Computed values

With r²SCAN+SOC, we obtain for ZrTa₃Ga₂ (space group Fmm2) a formation energy of -0.36 eV per atom. With PET-OMat-S (machine-learned potential), we obtain for Sr₄InGa₅Si₂ (space group Imm2) a formation energy of -0.43 eV per atom. With SOGGA11, we obtain for MgNi (space group P4/mmm) a formation energy of -0.17 eV per atom. Calculations on BaSrCaB₂O₆ (space group Cm) with vdW-DF-C09 (remark: doubtful: it includes the strain energy of another functional's geometry) yield a formation energy of -3.13 eV per atom. With MACE-MPA-0 (machine-learned potential), we obtain for La₂Pt₂SbAs (space group C2/m) a formation energy of -1.25 eV per atom. Calculations on CsAuO2 (space group Cmcm) with MACE-MPA-0 (machine-learned potential) yield a formation energy of -0.94 eV per atom. With MS1, we obtain for Mg₂Nb₂O₇ (space group C2/m) a formation energy of -2.86 eV per atom. Calculations on Pb2FeNbO6 (space group P4/mmm) with mBEEF yield a formation energy of -1.88 eV per atom. Calculations on W2STe3 (space group P-3m1) with optPBE-vdW yield a formation energy of -0.20 eV per atom. With r²SCAN+SOC, we obtain for In₄BAs₅ (space group Imm2) (remark: doubtful: it includes the strain energy of another functional's geometry) a formation energy of -0.19 eV per atom. Calculations on Rb₂PtSe₂ (space group Immm) with PBEsol yield a formation energy of -0.89 eV per atom. Calculations on In5P4As (space group I-4) with PET-OMat-S (machine-learned potential) yield a formation energy of -0.23 eV per atom.